Relaxed structures from a DFT study of As on Ga's site next to Ga on As's site in GaAs (F-43m)

They can include metastable forms, forms that only their symmetry keeps from distorting, and reference structures, such as a clean host or a free molecule. Many lattices were held, and may come from another functional. Learned potentials proposed many of the starting structures, and made any amorphous part.

A supercell with the defect (108 As and 108 Ga atoms, charge +1, net moment 1 μB), relaxed in HSE06:
216
Lattice="0 0 -17.0037 17.0042 0 0 0 -17.0043 0" pbc="T T T"
Ga 11.325 -16.996 -16.995
Ga 2.845 -14.155 -16.996
Ga 8.5 -14.172 -16.999
Ga 14.145 -14.138 -16.997
Ga 0.002 -11.335 -17.002
Ga 5.677 -11.332 -16.998
Ga 2.849 -8.514 -16.989
Ga 8.514 -8.508 -17.001
Ga 0.058 -5.677 -16.98
Ga 5.697 -5.698 -16.991
Ga 8.496 -2.835 -17
Ga 14.175 -2.784 -17
Ga 5.654 -0.012 -16.992
As 1.429 -15.573 -15.582
As 7.08 -15.59 -15.587
As 12.754 -15.586 -15.588
As 9.92 -12.755 -15.586
As 4.258 -12.743 -15.579
As 15.588 -12.749 -15.586
As 1.418 -9.921 -15.583
As 7.094 -9.919 -15.581
As 12.753 -9.919 -15.587
As 4.262 -7.097 -15.575
As 9.927 -7.081 -15.586
As 15.584 -7.074 -15.599
As 7.09 -4.255 -15.58
As 12.774 -4.249 -15.608
As 4.251 -1.448 -15.586
As 9.917 -1.418 -15.586
As 15.623 -1.402 -15.603
As 1.449 -4.286 -15.544
Ga 14.177 -16.997 -14.174
Ga 0.003 -14.159 -14.164
Ga 5.671 -14.171 -14.167
Ga 11.335 -14.17 -14.167
Ga 2.84 -11.332 -14.161
Ga 8.506 -11.339 -14.166
Ga 14.17 -11.334 -14.168
Ga 0.005 -8.498 -14.172
Ga 5.678 -8.509 -14.16
Ga 11.338 -8.502 -14.169
Ga 8.508 -5.668 -14.166
Ga 14.176 -5.664 -14.168
Ga 0.017 -2.842 -14.173
Ga 5.675 -2.833 -14.162
Ga 11.344 -2.831 -14.179
Ga 2.847 -0.013 -14.181
Ga 8.499 0 -14.167
Ga 2.847 -5.702 -14.137
As 4.251 -15.594 -12.756
As 9.919 -15.588 -12.754
As 15.594 -15.588 -12.756
As 7.09 -12.755 -12.75
As 12.754 -12.754 -12.754
As 9.921 -9.919 -12.753
As 15.588 -9.917 -12.756
As 12.755 -7.081 -12.757
As 9.928 -4.248 -12.756
As 15.593 -4.247 -12.757
As 1.422 -1.417 -12.757
As 12.76 -1.417 -12.76
As 1.421 -12.747 -12.747
As 4.256 -9.917 -12.743
As 1.417 -7.103 -12.735
As 7.089 -7.083 -12.749
As 4.257 -4.255 -12.748
As 7.093 -1.419 -12.745
Ga 11.337 -17.003 -11.339
Ga 2.839 -14.172 -11.338
Ga 8.504 -14.171 -11.335
Ga 14.17 -14.172 -11.339
Ga 0 -11.334 -11.332
Ga 5.672 -11.34 -11.333
Ga 11.335 -11.337 -11.337
Ga 2.837 -8.509 -11.323
Ga 8.503 -8.504 -11.335
Ga 14.169 -8.504 -11.34
Ga 0.001 -5.669 -11.339
Ga 5.672 -5.668 -11.33
Ga 11.335 -5.669 -11.34
Ga 2.838 -2.836 -11.341
Ga 8.506 -2.835 -11.331
Ga 14.171 -2.836 -11.341
Ga 0.006 -0.002 -11.341
Ga 5.671 0 -11.338
As 1.417 -15.587 -9.922
As 7.085 -15.587 -9.92
As 12.754 -15.588 -9.92
As 4.253 -12.756 -9.915
As 9.919 -12.753 -9.919
As 15.586 -12.759 -9.919
As 1.416 -9.917 -9.915
As 7.084 -9.919 -9.918
As 12.752 -9.92 -9.922
As 4.252 -7.082 -9.912
As 9.918 -7.084 -9.921
As 15.585 -7.085 -9.927
As 1.418 -4.251 -9.922
As 7.082 -4.248 -9.911
As 12.749 -4.249 -9.927
As 4.251 -1.418 -9.921
As 9.923 -1.418 -9.917
As 15.586 -1.416 -9.926
Ga 2.843 -16.995 -8.512
Ga 8.5 -17.002 -8.501
Ga 0.002 -14.177 -8.5
Ga 5.672 -14.169 -8.503
Ga 11.334 -14.171 -8.505
Ga 2.836 -11.331 -8.509
Ga 8.501 -11.337 -8.503
Ga 14.167 -11.341 -8.508
Ga 5.668 -8.501 -8.5
Ga 11.33 -8.507 -8.508
Ga 16.998 -8.5 -8.505
Ga 2.831 -5.663 -8.502
Ga 8.498 -5.669 -8.503
Ga 14.156 -5.68 -8.52
Ga -0.001 -2.834 -8.518
Ga 5.659 -2.831 -8.493
Ga 11.334 -2.838 -8.503
Ga 14.171 -0.003 -8.509
As 4.25 -15.585 -7.084
As 9.919 -15.587 -7.084
As 15.58 -15.598 -7.075
As 7.084 -12.753 -7.084
As 12.75 -12.756 -7.091
As 1.41 -12.738 -7.1
As 4.251 -9.918 -7.085
As 9.916 -9.92 -7.085
As 15.582 -9.921 -7.094
As 1.419 -7.083 -7.083
As 7.081 -7.082 -7.082
As 12.744 -7.088 -7.093
As 15.58 -4.258 -7.112
As 4.233 -4.248 -7.063
As 9.911 -4.249 -7.088
As 1.416 -1.415 -7.099
As 7.077 -1.417 -7.078
As 12.752 -1.413 -7.086
Ga 0.042 -16.99 -5.675
Ga 5.664 -16.997 -5.661
Ga 8.499 -14.172 -5.668
Ga 14.169 -14.166 -5.669
Ga 2.842 -14.136 -5.695
Ga 5.67 -11.333 -5.668
Ga 11.33 -11.341 -5.671
Ga 17.001 -11.329 -5.676
Ga 2.833 -8.506 -5.667
Ga 8.498 -8.503 -5.669
Ga 14.152 -8.519 -5.685
Ga 5.669 -5.664 -5.662
Ga 11.317 -5.68 -5.682
Ga 16.952 -5.701 -5.697
Ga 14.137 -2.883 -5.702
Ga 2.839 -2.783 -5.661
Ga 8.496 -2.835 -5.666
Ga 11.329 -0.003 -5.667
As 12.763 -15.603 -4.257
As 1.413 -15.532 -4.278
As 9.919 -12.761 -4.252
As 4.253 -12.749 -4.25
As 15.576 -12.734 -4.261
As 1.417 -9.922 -4.253
As 7.082 -9.916 -4.251
As 12.742 -9.919 -4.255
As 4.236 -7.072 -4.253
As 9.911 -7.085 -4.252
As 15.578 -7.117 -4.26
As 1.389 -4.276 -4.262
As 12.729 -4.258 -4.259
As 9.912 -1.415 -4.251
As 15.565 -1.444 -4.274
As 7.082 -15.587 -4.245
As 7.078 -4.246 -4.246
As 4.235 -1.397 -4.215
Ga 14.14 -5.702 -2.886
Ga 14.164 -16.991 -2.792
Ga 2.795 -16.922 -2.841
Ga 5.675 -14.159 -2.831
Ga 11.339 -14.177 -2.832
Ga 16.995 -14.136 -2.845
Ga 2.836 -11.335 -2.832
Ga 8.506 -11.334 -2.834
Ga 14.161 -11.329 -2.837
Ga 0.001 -8.518 -2.833
Ga 5.665 -8.497 -2.829
Ga 11.332 -8.5 -2.84
Ga 2.857 -5.675 -2.775
Ga 8.497 -5.668 -2.833
As 0.011 -2.823 -2.821
Ga 5.661 -2.839 -2.818
Ga 11.319 -2.835 -2.835
Ga 8.495 -0.002 -2.828
As 4.257 -15.573 -1.409
As 9.916 -15.587 -1.418
As 15.567 -15.534 -1.422
As 1.419 -12.749 -1.416
As 7.092 -12.746 -1.412
As 12.739 -12.739 -1.423
As 4.254 -9.921 -1.416
As 9.925 -9.917 -1.42
As 15.584 -9.922 -1.417
As 1.422 -7.104 -1.413
As 7.1 -7.1 -1.416
As 12.754 -7.084 -1.415
As 4.287 -4.277 -1.382
As 9.915 -4.251 -1.416
As 15.574 -4.281 -1.441
As 7.079 -1.417 -1.413
As 12.736 -1.414 -1.418
Ga 1.49 -1.41 -1.35
Ga 16.995 -16.923 -0.028
Ga 11.329 -11.332 0.002
Ga 14.171 -8.507 -0.001
Ga 11.336 -5.663 -0.003
Ga 2.819 -2.879 -0.005
